First-principles data

rhombohedral CuO$_2$Br in R-3m, rhombohedral / DFT (PBEsol) / average DOS within approximately ±0.2 eV of the Fermi level 0.672 states/eV per atom / Fermi-surface average of v$_F$ 2.968 10⁵ m/s / spin polarization near the Fermi level -7.09 % / maximum local spin moment 0.263 μ_B
orthorhombic AlIn$_2$Sb$_3$ in Imm2, orthorhombic, (010) face, 20.3-Å-thick slab / vdW-DF3-opt2 / electron affinity χ 4.24 eV
rhombohedral SnPbBiLaO$_6$ in R3, rhombohedral / OFR2 / directionally averaged hole effective mass (harmonic mean) 2.930 mₑ
SnGe2SeTe2 in Cm, (010) surface, 4.2 Å film / DFT (PBEsol) / electron affinity χ 4.00 eV
NaCuF3 in Pnma, (001) surface, 10.7 Å film / r2SCAN meta-GGA (remark: doubtful: two programs disagree under PBEsol) / maximum local spin moment 0.782 μ_B
YMn2Si2 in I4/mmm, Mo substituting for Mn, 1 in 10 / PBEsol+DMFT / highest long-lived on-site d-electron moment in the paramagnetic (PM) phase 1.945 μ_B / maximum instantaneous local moment of a d shell 2.597 μ_B
Ba8IrO2 in P-1, neutral Ba vacancy (4-fold site), 33-atom cell / r2SCAN meta-GGA / average DOS within approximately ±0.4 eV of the Fermi level 0.832 states/eV per atom
orthorhombic MgCaGe in Pnma, orthorhombic, (001) face, 8.3-Å-thick slab / MS-B86bl / ionization energy 2.46 eV
Ruddlesden-Popper Ba2SnO4 in I4/mmm, Pd substituting for Sn, 1 in 5 / r2SCAN+D3(BJ) / ΔE$_{sub}$ 4.34 eV
monoclinic LiPoO$_2$Br in P2$_1$/m, monoclinic / HSE06 hybrid DFT / lattice parameter along the a axis 6.384 angstrom / b-axis lattice constant 4.085 angstrom / lattice constant c 7.200 angstrom / ρ$_{calc}$ 5.799 g/cm³ / avg. NN distance r$_{NN}$ 2.135 angstrom / conventional-cell β 90.80 deg
monoclinic V$_2$Ti$_2$Si$_3$ in C2/m, monoclinic / SG4 / average DOS within approximately ±0.4 eV of the Fermi level 0.653 states/eV per atom
SnGe4Se2Te3 in R3m / MACE-MPA-0 (machine-learned potential) / cell volume per atom 27.1 Å3/atom
C15 Cr$_2$Ti, Si-on-Cr substitution (Si$_{Cr}$), 1-in-16 replacement / DFT (PBEsol) / ΔE$_{sub}$ -1.34 eV
rhombohedral In$_4$N$_2$PAs in R3m, rhombohedral, C-on-N substitution (C$_{N}$) (site 2 of 2), 1-in-8 replacement / DFT (PBEsol) / average DOS within approximately ±0.4 eV of the Fermi level 0.118 states/eV per atom
orthorhombic ordered YSc$_{0.5}$In$_{0.5}$N$_2$ in Pmm2, orthorhombic, (100) face, 11.9-Å-thick slab / DFT (PBEsol) / theoretical VBM–CBM gap 1.17 eV
full-Heusler BiAuSr$_2$ / HSE12s / theoretical smallest direct gap 0.569 eV
monoclinic Cl4GaOTa in C2 / r2SCAN+rVV10 / mean interlayer distance 5.830 angstrom
Ag4In in R-3m, (10-11) surface, 5.1 Å film / HSEsol / theoretical VBM–CBM gap 0.00 eV
YS2 in P21/c, (001) surface, 7.7 Å film / optB86b-vdW / electron affinity χ 4.35 eV
tetragonal CoMgGe in P4/nmm, tetragonal, (100) face, 17.3-Å-thick slab / r2SCAN meta-GGA / average DOS within approximately ±0.2 eV of the Fermi level 0.678 states/eV per atom
monoclinic Al$_2$GaPSb$_2$ in Cm, monoclinic, neutral missing Sb atom (v$_{Sb}$), calculated in a cell of 30 atoms / r2SCAN meta-GGA (remark: doubtful) / theoretical width of the largest electronic gap close to E$_F$ 0.512 eV / theoretical electronic gap between occupied and empty levels 0.000 eV
orthorhombic InHg$_2$CsSe$_4$ in I222, orthorhombic, S-on-Se substitution (S$_{Se}$), 1-in-16 replacement / HSE06 hybrid DFT / ΔE$_{sub}$ 0.05 eV
tetragonal Nb$_7$Ti in I4/mmm, tetragonal / HSE06 hybrid DFT (remark: doubtful: it includes the strain energy of another functional's geometry) / ΔH$_f$ 0.03 eV atom⁻¹
rhombohedral TlAcSe$_2$ in R-3m, rhombohedral, (11-20) face, 13.5-Å-thick slab / r2SCAN meta-GGA / electron affinity χ 2.25 eV